DFT results

Calculations on TaLu₃O₇ [Pnma, orthorhombic] with r2SCAN + spin-orbit coupling yield a spin splitting of the valence band of 0.00 meV, a valence-band spin-splitting constant of 0.00 eV Å, a conduction-band spin splitting Δ_c of 0.00 meV and a spin-splitting parameter α of the conduction band of 0.00 eV Å. Calculations on argyrodite Ag₇PSe₆ with r²SCAN yield a ⟨q_Bader⟩(Ag) of 0.31 e, a ⟨q_Bader⟩(P) of 0.53 e and a ⟨q_Bader⟩(Se) of -0.45 e. With r²SCAN, we obtain for PuPaS₃ [Pnma, orthorhombic] a volume of 22.5 Å^3/atom. Calculations on CoSrPoO₅ [C2/c, monoclinic] with r2SCAN+U yield a formation energy from the elements of -1.62 eV atom⁻¹. With r²SCAN, we obtain for Ba3Sr3Ag4 [Amm2] a second-order elastic constant C44 of 8.9 GPa, a second-order elastic constant C55 of 14.0 GPa and a second-order elastic constant C66 of 14.2 GPa. Calculations on In₄TiSc₃ [P4/mmm, tetragonal] with r²SCAN yield a d ln μ/d ln V of the magnetic moment μ of 0.82 and a bulk modulus B of 77.0 GPa. With r2SCAN+rVV10, we obtain for vacancy-ordered double perovskite cesium hafnium bromide [Fm-3m, cubic] a formation energy from the elements of -1.93 eV atom⁻¹. As measured, it has a formation enthalpy of -1793 kJ/mol (298 K). With r2SCAN+rVV10, we obtain for ScErNa₂Te₄ [P2/m, monoclinic] a m_e*[010] of 0.45 m_0, a conduction-band effective mass 2° off the bc-plane normal of 0.64 m_0 and an effective electron mass at 2° to the c direction of 1.1 m_0. Calculations on PaH₂Cl₂ [R-3m, rhombohedral] with HSE06 yield a computed energy gap of 1.01 eV. With HSE06, we obtain for SnTiSe₄ [P2/m, monoclinic] a computed band-gap energy (incl. SOC) of 0.00 eV. Calculations on GeSbF₅ [P1, triclinic] with r2SCAN+rVV10 yield a pressure derivative of the band gap of 15.6 meV/GPa, a computed volume deformation potential of the band gap a_V of -0.25 eV, a computed rate of change of the minimum vertical gap with the natural logarithm of volume of -0.25 eV and a bulk modulus B of 16.3 GPa. With r²SCAN, we obtain for In₂Pd₈Ge [Immm, orthorhombic] a ⟨q_Bader⟩(Pd) of -0.27 e, a ⟨q_Bader⟩(In) of 0.80 e and a ⟨q_Bader⟩(Ge) of 0.56 e.